When SiO2 (amorphous) is measured, the ionisation energy is 9.4 eV. When SiO2 (phase not stated) is measured, the electron affinity is 0.9 eV. At the r²SCAN+rVV10 level, the (110) facet of SiO2 (I-42d, #122) shows a semilocal electron affinity of 3.73 eV and a semilocal ionisation energy of 10.29 eV.
According to r²SCAN, the (0001) surface of La3BiO6 (R-3) has a semilocal electron affinity of 0.59 eV and a semilocal ionisation energy of 3.70 eV.
According to r²SCAN+rVV10, the (100) surface of Hg2BeTe3 (Cmc21) has a semilocal electron affinity of 4.27 eV and a semilocal ionisation energy of 5.07 eV.
According to r²SCAN+rVV10, the (011) surface of K2DyCl5 (Pnma) (remark: about 0.7 eV more on a face of like energy; 4f levels left out) has a semilocal electron affinity of 1.40 eV and a semilocal ionisation energy of 6.89 eV.
According to r²SCAN+rVV10, the (0001) facet of Ba2PbB6O12 (R-3c, #167) has a semilocal electron affinity of 0.48 eV and a semilocal ionisation energy of 5.03 eV.
At the r²SCAN+rVV10 level, the (0001) facet of Tl2ZrBr6 (R-3, #148) shows a semilocal electron affinity of 4.05 eV and a semilocal ionisation energy of 6.93 eV.
According to r²SCAN+rVV10, the (102) facet of YZnAsO (P4/nmm, #129) has a semilocal electron affinity of 2.66 eV and a semilocal ionisation energy of 4.25 eV.
At the r²SCAN+rVV10 level, the (100) surface of tetragonal NaTaO3 (P4/mbm) (remark: about 0.3 eV less on a face of like energy; a learned potential puts a cut that couldn't be used 0.14 J/m² lower) shows a semilocal electron affinity of 4.17 eV and a semilocal ionisation energy of 7.01 eV.
At the r²SCAN+U+rVV10 level, the (010) facet of double perovskite Sr2NiUO6 (remark: about 1.9 eV less on a face of like energy) shows a semilocal electron affinity of 4.31 eV and a semilocal ionisation energy of 5.97 eV.
At the r²SCAN+rVV10 level, the (101) facet of Ag2InGaTe4 (I-4, #82) shows a semilocal electron affinity of 4.31 eV and a semilocal ionisation energy of 5.12 eV.
At the r²SCAN+rVV10 level, the (0001) facet of La6WO12 (R-3, #148) shows a semilocal electron affinity of 2.22 eV and a semilocal ionisation energy of 5.77 eV.
According to r²SCAN+rVV10, the (100) facet of LiAsO3 (C2/c, #15) (remark: about 2.0 eV more on a face of like energy) has a semilocal electron affinity of 2.43 eV and a semilocal ionisation energy of 6.45 eV.
At the r²SCAN level, the (131) facet of Ca5ZnO6 (C2/m, #12) shows a semilocal electron affinity of 0.43 eV and a semilocal ionisation energy of 4.62 eV.
According to r²SCAN+rVV10, the (110) surface of Bi3GaO6 (Cmc21) (remark: the crystal distorts in a learned potential) has a semilocal electron affinity of 2.75 eV and a semilocal ionisation energy of 5.65 eV.
At the r²SCAN+U+rVV10 level, the (10-10) facet of hexagonal SrNiO3 (remark: the crystal distorts in a learned potential) shows a semilocal electron affinity of 2.95 eV and a semilocal ionisation energy of 4.69 eV.
At the r²SCAN+rVV10 level, the (10-1) surface of InGa3N4 (Cm) (remark: from the mean of two faces 1.0 eV apart) shows a semilocal electron affinity of 4.28 eV and a semilocal ionisation energy of 5.66 eV.
According to r²SCAN, the (001) facet of Cu2BeSnS4 (I-42m, #121) has a semilocal electron affinity of 4.27 eV and a semilocal ionisation energy of 4.71 eV.
At the r²SCAN+rVV10 level, the (0001) facet of Sb3AsTe6 (R3m, #160) shows a semilocal electron affinity of 4.45 eV and a semilocal ionisation energy of 4.67 eV.
At the r²SCAN+rVV10 level, the (110) facet of zinc-blende MgSe (F-43m, #216) shows a semilocal electron affinity of 3.27 eV and a semilocal ionisation energy of 6.58 eV.
At the r²SCAN+rVV10 level, the (0001) surface of Sb3AsS6 (R3m) shows a semilocal electron affinity of 5.19 eV and a semilocal ionisation energy of 5.61 eV.
According to r²SCAN+rVV10, the (100) surface of KTlO (C2/m) has a semilocal electron affinity of 2.30 eV and a semilocal ionisation energy of 3.75 eV.
At the r²SCAN level, the (001) facet of MgInBr3 (Pnma, #62) shows a semilocal electron affinity of 3.57 eV and a semilocal ionisation energy of 5.85 eV.
At the r²SCAN+rVV10 level, the (010) facet of TlSbO2 (C2/c, #15) shows a semilocal electron affinity of 3.30 eV and a semilocal ionisation energy of 4.81 eV.
At the r²SCAN level, the (110) surface of Y3GaO6 (Cmc21) shows a semilocal electron affinity of 1.16 eV and a semilocal ionisation energy of 5.61 eV.